Simulation summary

Q: What does PBEsol+SOC give for a freestanding sheet of TiSnS3Se (+3% biaxial strain in its plane)?
A: The density of states within about 0.2 eV of the Fermi energy is 0.194 states/eV per atom.

Task: estimate the DFT-LDA result for orthorhombic Ag3CuIn4 [Pmm2] (-0.75% biaxial strain in the (001) plane).
Answer: density of states within about 0.2 eV of the Fermi energy 0.352 states/eV per atom

Task: estimate the PBE+D3(BJ) result for ZrMoS4 [P-6m2] (+1.6% uniaxial strain along [0001]) (remark: doubtful).
Answer: density of states within about 0.2 eV of the Fermi energy 0.163 states/eV per atom

Q: What does AM05 give for CsCl-type LiAu [Pm-3m]?
A: The density of states within about 0.2 eV of the Fermi energy is 0.252 states/eV per atom, the Fermi-surface average of v_F is 11.01 10⁵ m/s, the polycrystalline shear modulus in the Voigt-Reuss-Hill approximation is 21.69 GPa, the Hill-averaged Young's modulus is 59.17 GPa, the single-crystal elastic constant C11 is 78.97 GPa and the single-crystal elastic constant C12 is 69.45 GPa.

Task: estimate the r2SCAN meta-GGA result for cubic Zn3Sb2 [Pn-3m] (remark: doubtful).
Answer: density of states within about 0.2 eV of the Fermi energy 0.234 states/eV per atom

Task: estimate the DFT (PBEsol) result for Ta2NbVC3 [R3m].
Answer: density of states within about 0.2 eV of the Fermi energy 0.436 states/eV per atom

Q: What does r2SCAN meta-GGA give for TaVN2 [P4/mmm] (at 2.5 GPa)?
A: The density of states within about 0.2 eV of the Fermi energy is 0.690 states/eV per atom.

Task: estimate the r2SCAN meta-GGA result for hexagonal FeNbSe4 [P-6m2] (+2.4% biaxial strain in the (0001) plane, other dimensions held).
Answer: density of states within about 0.2 eV of the Fermi energy 0.670 states/eV per atom, spin polarisation near the Fermi level 0.23 % and maximum local spin moment 2.655 μ_B

Q: What does r2SCAN meta-GGA give for γ''-FeN (+1% biaxial strain in the (001) plane)?
A: The density of states within about 0.2 eV of the Fermi energy is 0.554 states/eV per atom, the Fermi-surface average of v_F is 4.035 10⁵ m/s, the E(ε) − E(0) is 1.858 meV atom⁻¹ and the average in-plane stress (tensile positive) is 3.044 GPa.

Q: What does revPBE give for cubic Pt [Fm-3m]?
A: The density of states within about 0.2 eV of the Fermi energy is 1.928 states/eV per atom and the Fermi-surface average of v_F is 3.996 10⁵ m/s.

Task: estimate the DFT-LDA result for hexagonal MoReSe4 [P-6m2] (at 4.5 GPa).
Answer: density of states within about 0.2 eV of the Fermi energy 0.509 states/eV per atom

Q: What does DFT-LDA give for orthorhombic Pd2GeAl [C222] (on the lattice of Pd2GeSi)?
A: The density of states within about 0.2 eV of the Fermi energy is 0.461 states/eV per atom and the Fermi-surface average of v_F is 5.714 10⁵ m/s.

Task: estimate the r2SCAN meta-GGA result for monoclinic CoNiAl2 [P2_1] (-3% uniaxial strain along [100], other dimensions held).
Answer: density of states within about 0.2 eV of the Fermi energy 0.703 states/eV per atom, E(ε) − E(0) 10.66 meV atom⁻¹ and σ_uniaxial (tensile > 0) -9.992 GPa

Task: estimate the BLYP result for L21 AuAgZn2 (+2.4% biaxial strain in the (001) plane, other dimensions held).
Answer: density of states within about 0.2 eV of the Fermi energy 0.283 states/eV per atom, Fermi-surface average of v_F 13.16 10⁵ m/s, E(ε) − E(0) 6.834 meV atom⁻¹ and average in-plane stress (tensile positive) 2.830 GPa

Task: estimate the r2SCAN meta-GGA result for rhombohedral Ag2Sb [R-3m].
Answer: density of states within about 0.2 eV of the Fermi energy 0.263 states/eV per atom and Fermi-surface average of v_F 11.86 10⁵ m/s

Task: estimate the DFT (PBE) result for hexagonal LaRe3Si2 [P6/mmm] (remark: doubtful: the k-mesh, or the interpolation on it, may be too coarse).
Answer: density of states within about 0.2 eV of the Fermi energy 0.809 states/eV per atom